substitutional Al on the Ir site at the Σ3 (112)[1-10] symmetric tilt grain boundary of CsCl-type IrAl, one antisite atom per 0.88 nm² by DFT-r2SCAN (remark: not checked against measurements) -> segregation energy from a substitutional site in bulk IrAl (negative if bound) (most stable site) -1.13 eV